DFT results

the gas-phase dissociative electron attachment e⁻ + SiMe(OMe)3 → SiMe(OMe)2 + OCH3⁻ by PBE0-D3(BJ)//ωB97X-D3(BJ) (remark: not checked against measurements) -> thermochemical onset at 0 K 3.56 eV
corundum (alumina), Cl atom occupying an O lattice site (ClO) by DD-RSH-CAM (remark: a lower state may be missing; a further charge may be stable; this method missed its lab check) -> upper limit of the stable charge-state range 1 e, lower limit of the stable charge states -1 e
amorphous In-Ga-Zn-O (In:Ga:Zn = 4:2:3), O atom (bonded to 1 In, 2 Ga and 1 Zn; 2.81 Å from the defect) at an O vacancy holding two H (charge +2; as one H on metal and a hydroxyl; the missing O was bonded to 1 In, 1 Ga and 2 Zn; nearest metals Ga at 1.8 Å, Zn at 2.1 Å, In at 2.5 Å, Zn at 2.9 Å and Zn at 3.5 Å) by LAK on r2SCAN geometries (remark: such values missed their lab check; a learned potential made the glass) -> ¹⁷O C_Q 3.91 MHz
HCl adsorbed on zinc-blende ZnS(110), with one H2S for each top Zn, a third of them split into SH and H, coverage 0.82 per nm², reacted: split into Cl (on Zn) and H (on S), 1 Cl-H bond opened by HSE06-D3//r2SCAN+rVV10 (remark: not checked against measurements; the surface is metastable, as it has a lower form; other products may be lower) -> energy of reactive adsorption from the gas phase, negative for exothermic adsorption -0.53 eV
amorphous In-Ga-Zn oxide (In:Ga:Zn = 1:3:2), Ga atom (neighbours O at 1.79, 1.82 and 1.84 Å; nearest metal Ga at 2.67 Å; 1.87 Å from the defect) at an O vacancy (charge +1; the missing O was bonded to 2 Ga and 1 Zn; nearest metals Ga at 1.9 Å, Ga at 1.9 Å, Zn at 2.8 Å, Ga at 3.2 Å and Ga at 3.3 Å) by LAK on r2SCAN geometries (remark: a learned potential made the glass; this form is never the stable one in HSE06) -> atomic s spin population ρ_s in the PAW sphere 0.033 electrons, l = 1 projected spin population in the atom's PAW augmentation sphere 0.074 electrons, spin-up minus spin-down d occupation in the atom's PAW sphere 0.018 electrons
BN (boron nitride) (F-43m, No. 216), B interstitial (B_i), charge 0, spin 1/2, about C2v symmetry, nucleus: B with 1 N at 1.28 Å and 2 B at 1.55 Å, part of the defect, 1.28 Å from the atom with the most spin by DD-PBE0 on HSE06 geometries -> a_iso(¹¹B) -46.1 MHz, axial part b of the boron-11 hyperfine tensor (where A∥ = a + 2b) 17.3 MHz, ¹¹B quadrupolar coupling constant C_Q 6.55 MHz, spin density integrated over the atom's Voronoi cell 0.101 electrons
zinc blende aluminum arsenide, Cl interstitial defect (Cl_i), Δμ_i = 0 for all elements, relative to the elemental phases by HSE06 (remark: a lower state may be missing; not checked against measurements) -> defect formation enthalpy with the Fermi energy at midgap 1.53 eV, preferred defect charge q with the electron chemical potential at mid-gap 1 e, formation energy in the +1 charge state with the Fermi level at the valence band maximum 0.49 eV, formation energy in the -1 charge state with the Fermi level at the valence band maximum 2.67 eV
single Ag atom on unsupported monolayer hexagonal BN with one B vacancy at 2% equibiaxial tensile strain, adsorbed state, relaxed by r2SCAN+rVV10 -> net Bader charge of Ag 0.79 e, site-projected moment of Ag (Hirshfeld scheme) 0.47 μB, total spin moment M_tot 2 μB, minimum Ag–N distance 2.08 angstrom
single Ti atom on unsupported monolayer hexagonal BN with one B vacancy at 6% equibiaxial tensile strain, adatom binding site, substrate supercell of 71 atoms by r2SCAN+rVV10 -> absolute HOMO level on the vacuum scale, atom side -4.19 eV, lowest unoccupied eigenvalue aligned to the electrostatic vacuum potential on the atom's side -2.39 eV
amorphous phase of MgSiO3, reaction Si-O + H2O → Si-OH + H-O of one molecule with one Si-O bond, for one 1.55 Å Si–O bond chosen for a low-energy transition state, attacked Si bonded to 4 O, leaving O bonded to 1 Si and 1 Mg with a bond angle of 151° by transition-state theory on r2SCAN+rVV10 (remark: not checked against measurements; a learned potential made the glass; other bonds change too; the search is unsure in glasses with a metal; rough, as the saddle's unstable mode wasn't resolved; the attacked bond doesn't fully break; no tunnelling or back reaction) -> log10 of the number of reactions per bond per second at 400 °C when equilibrated with the gas at 1 bar 4.9, log10 of the number of reactions per bond per second at 900 °C when equilibrated with the gas at 1 bar 4.8
isolated neutral F–Mo diatomic system, state: lowest found, energy reference: free atoms by scalar-relativistic r2SCAN (remark: not checked against measurements) -> E_int at R = 0.5 Å 767.6 eV, E_int at R = 0.6 Å 425.4 eV, E_int at R = 0.7 Å 234.6 eV, E_int at R = 0.8 Å 132.6 eV, E_int at R = 0.9 Å 77.30 eV, E_int at R = 1 Å 46.03 eV
H/Si(100)-(2×1) at one H per dimer atom, reaction BCl3 → BCl2* + Cl* (opening one of the surface's Si-Si bonds), cell footprint 1.18 nm² by r2SCAN+rVV10 -> B–Si separation at the saddle point for the bond that forms 2.92 angstrom, Cl–Si separation at the saddle point for the bond that forms 2.17 angstrom, d_TS(B–Cl) of the bond cleaved in the reaction 2.60 angstrom, interatomic Si–Si distance at the TS for a bond that breaks 2.79 angstrom, lower bound on the saddle-point imaginary frequency 167 cm⁻¹
gas-phase dissociation Rh(NMe2)3 → Rh(NMe2)2 + NMe2 by B2GP-PLYP-D3(BJ)//ωB97X-D3(BJ) (remark: not checked against measurements) -> bond cleavage energy at 0 K 2.74 eV
Pca2_1 HfO2:(Al,Ti) with 12.5% Al and 6.25% Ti on the cation sublattice and 3.12% charge-compensating V_O on the O sublattice, zero stress, single Hf26Al4Ti2O62 SQS cell, homogeneous polarization switching with polar and spacer layers interchanged by HSE06 on r2SCAN+rVV10 geometries (remark: not checked against measurements; the polar phase is strongly distorted) -> polarization reversal barrier 38.6 meV per formula unit
gas-phase reaction GaMe3 + HF → GaMe2F + CH4 by PBE0-D3(BJ) -> absolute wavenumber of the transition state's imaginary normal mode 866 cm⁻¹, breaking F-H bond length in the transition state 1.118 angstrom, breaking Ga-C bond length in the transition state 2.155 angstrom, C-H distance of the forming bond at the TS 1.462 angstrom, Ga-F distance of the forming bond at the TS 2.088 angstrom
amorphous SiO2 surface with OH at an areal density of 4.1 nm⁻², Cl atom (in Cl3Ta; bonded to Ta; accepting an H bond from O; Cl-Ta 2.37 Å) of the adsorbed product of the step O-H* + O-TaCl4* → (O)2TaCl3* + HCl (earlier: TaCl5 binds at O-H and loses Cl as HCl), coverage = 0.69/nm2 by r2SCAN ΔSCF on r2SCAN+rVV10 geometries (remark: its lab check passed, but had no case like this; one small patch, and a learned potential made the glass; the surface is metastable, as it has a lower form; the product may have lower forms) -> Cl 2p3/2 core-electron binding energy (CEBE) from the adsorbate-free substrate's vacuum level on a scale anchored to one measured line 204.86 eV